DFT results

Formula & Symmetry & System & Functional & Formation energy [eV per atom] & measured \\
\hline
Zn3Be8GaTe12 & P1 & - & r2SCANh & -0.47 & - \\
ZrMgLi$_2$O$_4$ & I$\bar{4}$m2, tetragonal & - & HSE & -2.81 & - \\
Li3Pd2H3 & I4/mmm & - & r²SCAN & -0.43 & - \\
Ta$_4$AsSe & Pmma, orthorhombic & - & r2SCAN+rVV10 & -0.49 & - \\
TiSi$_{15}$C$_{16}$ & P3m1, trigonal & - & r2SCANh & -0.28 & - \\
Ag$_2$PtF & R$\bar{3}$m, rhombohedral & - & r²SCAN & -0.61 & - \\
Nb$_3$TiCu$_3$O$_{11}$ & R$\bar{3}$c, rhombohedral & - & r2SCAN+U & -2.41 & - \\
Mo$_{24}$N$_{13}$ & Pm, monoclinic & - & r²SCAN & -0.36 & - \\
Ag$_5$Mg$_3$ & P$\bar{4}$m2, tetragonal & spin-unpolarized & r²SCAN & -0.15 & - \\
AlAgTe$_2$ & P$\bar{4}$m2, tetragonal & - & r2SCAN+rVV10 & -0.37 & - \\
Sc$_2$ZrB$_4$Bi$_2$ & P$\bar{3}$m1, trigonal & - & r²SCAN & -0.73 & - \\
ZnO & P63 & - & HSE & -1.51 & ZnO (hexagonal, P63mc): formation enthalpy -350.5 kJ/mol (298 K) \\
Hg$_2$AgBSe$_4$ & I$\bar{4}$, tetragonal & - & HSE06+D3 & -0.19 & - \\
Pb4La2O7 & C2/m & - & r²SCAN & -2.19 & - \\
Ba$_3$Pb$_2$B$_3$O$_9$Br & C222$_1$, orthorhombic & - & r2SCAN+rVV10 & -2.61 & - \\
Hg$_2$Ag$_2$Zr$_{15}$Sb & R$\bar{3}$c, rhombohedral & - & r2SCAN+rVV10 & -0.21 & - \\
Ti$_3$MnO$_6$ & R$\bar{3}$, rhombohedral & - & r²SCAN & -2.98 & - \\
HfMgAs$_2$ & P$\bar{3}$m1, trigonal & - & r²SCAN & -0.98 & - \\
KH$_2$N$_3$O$_9$ & P1, triclinic & - & r2SCAN+D3 & -0.68 & - \\
VNiNaO$_4$ & R$\bar{3}$, rhombohedral & - & r2SCAN+U & -2.06 & - \\
VAcO$_4$ & Cmcm, orthorhombic & spin-unpolarized & r²SCAN & -3.29 & - \\
NaLiCa2Mn2V4(PO4)6 & C2/m & - & r2SCAN+U & -2.60 & - \\
AlZnLiSb$_2$ & P$\bar{4}$m2, tetragonal & - & HSE & -0.34 & - \\
Mo$_{16}$Mg$_8$O$_{55}$Te & P1, triclinic & - & HSE & -2.12 & - \\
Zr$_2$Pm$_2$O$_7$ & P2$_1$, monoclinic & - & r²SCAN & -3.77 & - \\
RuNiAc & Imma, orthorhombic & - & r²SCAN & -0.05 & - \\
Na$_2$TeO$_3$ & P$\bar{3}$, trigonal & spin-unpolarized & r²SCAN & -1.58 & Na2TeO3 (P21/c): formation enthalpy -1003 kJ/mol \\
LiP$_3$H$_2$ & Cc, monoclinic & - & r²SCAN & -0.23 & - \\
ordered In$_{0.5}$Ga$_{0.5}$Te & P$\bar{3}$m1, trigonal & - & r2SCAN+rVV10 & -0.40 & - \\
chalcopyrite SnMgAs$_2$ & - & - & r²SCAN & -0.41 & - \\
Co$_2$H & Pbcn, orthorhombic & - & r²SCAN & 0.07 & - \\
WTiC$_2$ & P6$_3$/mmc, hexagonal & - & r²SCAN & -0.61 & - \\